Formula & Case & Theory & Remark & Core-level C 1s binding-energy shift (relative to C bonded to N and 3 C in gaseous W(NtBu)2(NMe2)2) [eV] \\
\hline
α-cristobalite SiO$_{2}$(101) slab with single (Q3) silanols at a coverage of 4.9 nm⁻² & C atom (in C10H24N3O3W; bonded to N and 3 C; one of 2 alike) of the adsorbed product of the step O-W(NtBu)2(NMe2)* + O3 → O-W(NtBu)2(NMeCH2-OOOH)* (earlier: W(NtBu)2(NMe2)2 binds at O-H and loses NMe2 as HNMe2), adsorbed at a surface density of 0.61 × 10¹⁴ per cm² & HSE06 ΔSCF on r²SCAN+rVV10 geometries & not checked against measurements; the product may have lower forms & 0.36 \\